Q: What does HSE06 on r²SCAN geometries give for an O atom (bonded to 1 In, 1 Ga and 2 Zn at 1.84 to 2.42 Å) in amorphous InGaZnO4 (defect-free, quenched sample 8) (remark: such values missed their lab check; a learned potential made the glass)?
A: The ¹⁷O quadrupolar coupling constant C_Q is 3.98 MHz.